Calculated properties

| compound | space group | system | theory | result |
|---|---|---|---|---|
| Sc2Se | P4/nmm, #129 | - | HSE03 | lowest optical phonon at the zone centre (negative if imaginary) 94.79 cm⁻¹ |
| YKSSe | R3m, #160 | - | DFT (PBEsol) | lowest optical phonon at the zone centre (negative if imaginary) 103.9 cm⁻¹; mean electronic relative permittivity 5.372; long-wavelength refractive index (mean over directions) 2.318; birefringence (extraordinary less ordinary index) -0.338 |
| LuSi | Cmcm, #63 | - | PET-MAD-S 1.6 (machine-learned potential) | lowest optical phonon at the zone centre (negative if imaginary) 106.7 cm⁻¹ |
| MgBa2O3 | P-3m1, #164 | - | MACE-MPA-0 (machine-learned potential) | lowest optical phonon at the zone centre (negative if imaginary) -98.67 cm⁻¹ |
| CClN | Pmmn | at 6 GPa | HSE06+D3 | lowest optical phonon at the zone centre (negative if imaginary) 101.4 cm⁻¹ |
| VWSe3Te | P3m1 | - | HSE06+D3(BJ) | lowest optical phonon at the zone centre (negative if imaginary) 32.42 cm⁻¹ |
| Y2BaO4 | Cmcm, #63 | using the BaLa2O4 cell parameters | hybrid DFT (HSE06) | lowest optical phonon at the zone centre (negative if imaginary) -133.3 cm⁻¹ |
| Ti3Mo2 | R-3m | - | MACE-MPA-0 (machine-learned potential) | lowest optical phonon at the zone centre (negative if imaginary) 167.6 cm⁻¹ |
| CoPdZn10 | C2/m | - | PET-OMat-S (machine-learned potential) | lowest optical phonon at the zone centre (negative if imaginary) 75.32 cm⁻¹ |
| AlGaYLa | Amm2, #38 | - | MACE-MPA-0 (machine-learned potential) | lowest optical phonon at the zone centre (negative if imaginary) 74.23 cm⁻¹ |
| In4TaHf | P4/mmm, #123 | - | rev-vdW-DF2 | lowest optical phonon at the zone centre (negative if imaginary) 63.56 cm⁻¹ |
| Mg4SSe3 | R3m, #160 | - | DFT (PBEsol) | lowest optical phonon at the zone centre (negative if imaginary) 40.31 cm⁻¹; mean lattice thermal conductivity at 300 K 12.08 W/(m K); lattice thermal conductivity across the c axis at 300 K 13.71 W/(m K); mean lattice thermal conductivity at 300 K with a single isotope of each element 12.72 W/(m K) |